the aqueous cleavage of the Ge-H bond of GeH(GeH3)(OH)-H (a cluster model of germanium) by HF2⁻, 3 further explicit waters, etchant at 1 mol/L, direct path with no adduct / B3LYP-D4/C-PCM (remark: this method missed its lab check; ωB97M-V's barriers for Ge and SiGe are far above those from measured etch rates) / Gibbs energy rise at 25 °C (between the two points that set ωB97M-V's barrier): 123.4 kJ/mol
aqueous conversion of [Zr(CH3O3S)(OH)3(H2O)2] (distorted octahedral, singlet, ligand bound by 1 sulfuryl O) to [Zr(CH3O3S)(OH)3(H2O)3] (capped octahedral, singlet, ligand bound by 1 sulfuryl O), balanced by liquid water; ligand, in any protonation state: methanesulfonate / ωB97M-V/SMD//B3LYP-D4 with no outer waters (remark: not checked against measurements) / standard Gibbs energy change at 25 °C: 22.2 kJ/mol
Σ5 (210) symmetric tilt grain boundary about the [001] axis in L12 Al3Sc, with Ti substituting for Al, solute coverage 2.68 atoms/nm² / PBEsol (remark: the functionals differ on the solute's moment) / magnetic moment of the Ti solute: 0.43 μB
atomic Cl adsorbed on fluorinated wurtzite ZnO(10-10), with 11.9 F per nm², θ = 0.75 nm⁻² / rev-vdW-DF2//r2SCAN+rVV10 (remark: not checked against measurements; the gap nearly closes, so it's sensitive to the cell and method; the surface is metastable, as it has a lower form; a bond of the surface opens) / adsorption energy (negative if bound): -1.31 eV / adsorption energy (against half a free Cl2 molecule): 0.10 eV